## gaseous Rh(OH)2, name: dihydroxorhodium
ωB97M-V//ωB97X-D3(BJ) results
remark: not checked against measurements
vertical ionization energy: 9.39 eV
vertical electron affinity: 1.70 eV
adiabatic electron affinity: 1.94 eV
anion vertical detachment energy: 2.14 eV

## gaseous MoH, name: molybdenum monohydride
ωB97M-V//ωB97X-D3(BJ) results
remark: not checked against measurements
vertical ionization energy: 7.49 eV
adiabatic ionization energy: 7.48 eV
vertical electron affinity: 0.51 eV

## gaseous ZrH3, name: zirconium trihydride
CCSD(T)//ωB97X-D3(BJ) results
remark: not checked against measurements
vertical ionization energy: 7.66 eV
adiabatic ionization energy: 7.42 eV
vertical electron affinity: 0.51 eV

## gaseous InH2(PH3), name: dihydrido(phosphine)indium
r2SCAN-D4//ωB97X-D3(BJ) results
remark: not checked against measurements
vertical ionization energy: 6.77 eV
adiabatic ionization energy: 5.94 eV
vertical electron affinity: 0.64 eV
adiabatic electron affinity: 1.16 eV
anion vertical detachment energy: 1.62 eV

## gaseous ScCl3(NH3), name: amminetrichloroscandium
B2GP-PLYP-D3(BJ)//ωB97X-D3(BJ) results
remark: not checked against measurements
vertical ionization energy: 10.84 eV
adiabatic ionization energy: 10.20 eV
vertical electron affinity: 0.28 eV
adiabatic electron affinity: 0.54 eV
anion vertical detachment energy: 1.33 eV

## gaseous SnOF2, name: difluorooxotin
PBE0-D3(BJ)//ωB97X-D3(BJ) results
remark: not checked against measurements
vertical ionization energy: 11.03 eV
adiabatic ionization energy: 10.64 eV
vertical electron affinity: 1.82 eV
adiabatic electron affinity: 3.11 eV
anion vertical detachment energy: 4.01 eV

## gaseous Ta(NMe2)2, name: bis(dimethylamido)tantalum
ωB97M-V//ωB97X-D3(BJ) results
remark: not checked against measurements
vertical ionization energy: 5.95 eV
adiabatic electron affinity: 0.10 eV
anion vertical detachment energy: 0.31 eV

## gaseous TeH(tBu), name: (tert-butyl)hydridotellurium
B2GP-PLYP-D3(BJ)//ωB97X-D3(BJ) results
remark: not checked against measurements
vertical ionization energy: 7.99 eV
adiabatic ionization energy: 7.93 eV
adiabatic electron affinity (the anion is in loosely held pieces): 0.16 eV
anion vertical detachment energy (the anion is in loosely held pieces): 2.11 eV

## gaseous MgCl(OSiMe3), name: chloro(trimethylsiloxo)magnesium
r2SCAN-D4//ωB97X-D3(BJ) results
remark: not checked against measurements
vertical ionization energy: 9.18 eV
adiabatic ionization energy: 8.68 eV
vertical electron affinity: 0.44 eV
adiabatic electron affinity: 0.99 eV
anion vertical detachment energy: 1.89 eV

## gaseous SbCl2(NMe2), name: dichloro(dimethylamido)antimony
B2GP-PLYP-D3(BJ)//ωB97X-D3(BJ) results
remark: not checked against measurements
vertical ionization energy: 8.82 eV
adiabatic ionization energy: 8.13 eV
adiabatic electron affinity: 1.42 eV
anion vertical detachment energy: 2.86 eV

## gaseous W(CO)5(CNMe), name: pentacarbonyl(methyl isocyanide)tungsten
ωB97M-V//ωB97X-D3(BJ) results
remark: not checked against measurements; far from the other functionals
vertical ionization energy: 7.38 eV
adiabatic ionization energy: 7.21 eV

## gaseous SnH2I, name: dihydridoiodotin
CCSD(T)//ωB97X-D3(BJ) results
remark: not checked against measurements
vertical ionization energy: 8.21 eV
adiabatic ionization energy: 7.53 eV
adiabatic electron affinity: 2.71 eV

## gaseous SiH3O, name: siloxy radical
PBE0-D3(BJ)//ωB97X-D3(BJ) results
remark: not checked against measurements
vertical ionization energy: 11.19 eV
adiabatic ionization energy (the cation is rearranged): 6.29 eV
vertical electron affinity: 2.55 eV
anion vertical detachment energy: 3.41 eV

## gaseous Ge(OMe), name: methoxogermanium
B2GP-PLYP-D3(BJ)//ωB97X-D3(BJ) results
remark: not checked against measurements
vertical ionization energy: 6.83 eV
adiabatic ionization energy: 6.40 eV
vertical electron affinity: 0.44 eV
adiabatic electron affinity: 0.62 eV
anion vertical detachment energy: 0.75 eV

## gaseous Ir(MeCp)(cod), name: (1,5-cyclooctadiene)(methylcyclopentadienyl)iridium
B2GP-PLYP-D3(BJ)//ωB97X-D3(BJ) results
remark: not checked against measurements
vertical ionization energy: 7.06 eV
adiabatic ionization energy: 6.66 eV

## gaseous AlH2(AsH3), name: (arsine)dihydridoaluminium
CCSD(T)//ωB97X-D3(BJ) results
remark: not checked against measurements
vertical ionization energy: 6.69 eV
adiabatic ionization energy: 5.91 eV
vertical electron affinity: 0.54 eV
adiabatic electron affinity: 0.96 eV
anion vertical detachment energy: 1.27 eV

## gaseous CS2, name: carbon disulfide
r2SCAN-D4//ωB97X-D3(BJ) results
remark: this method's mean absolute error is over its lab check's limit
vertical ionization energy: 10.05 eV

## gaseous CH2FCH=CH2, name: 3-fluoropropene
CCSD(T)//ωB97X-D3(BJ) results
vertical ionization energy: 10.41 eV
adiabatic ionization energy: 10.06 eV

## gaseous AlCl2(NH2), name: amidodichloroaluminium
r2SCAN-D4//ωB97X-D3(BJ) results
remark: this method's mean absolute error is over its lab check's limit
vertical ionization energy: 10.15 eV

## gaseous ScCl2(SH), name: dichloro(sulfanyl)scandium
PBE0-D3(BJ)//ωB97X-D3(BJ) results
remark: not checked against measurements
vertical ionization energy: 10.19 eV
adiabatic ionization energy: 9.52 eV
vertical electron affinity: 1.48 eV
adiabatic electron affinity: 1.71 eV
anion vertical detachment energy: 1.96 eV

## gaseous GeEtCl2, name: dichloro(ethyl)germanium
CCSD(T)//ωB97X-D3(BJ) results
remark: not checked against measurements
vertical ionization energy: 8.58 eV
adiabatic ionization energy: 7.53 eV
vertical electron affinity: 2.06 eV
adiabatic electron affinity: 2.87 eV
anion vertical detachment energy: 3.48 eV

## gaseous SiCpCl, name: chloro(cyclopentadienyl)silicon
B2GP-PLYP-D3(BJ)//ωB97X-D3(BJ) results
remark: not checked against measurements
vertical ionization energy: 8.92 eV
adiabatic ionization energy: 8.11 eV
adiabatic electron affinity (the anion is rearranged): 0.51 eV
anion vertical detachment energy (the anion is rearranged): 1.26 eV

## gaseous HfF(NMe2)2, name: bis(dimethylamido)fluorohafnium
PBE0-D3(BJ)//ωB97X-D3(BJ) results
remark: not checked against measurements
vertical ionization energy: 6.18 eV
adiabatic ionization energy: 5.98 eV
vertical electron affinity: 0.27 eV
adiabatic electron affinity: 0.29 eV
anion vertical detachment energy: 0.41 eV

## gaseous SbO2(OH), name: hydroxodioxoantimony
PBE0-D3(BJ)//ωB97X-D3(BJ) results
remark: not checked against measurements
vertical ionization energy: 11.22 eV
adiabatic ionization energy: 10.76 eV
vertical electron affinity: 1.64 eV
adiabatic electron affinity: 3.02 eV
anion vertical detachment energy: 3.71 eV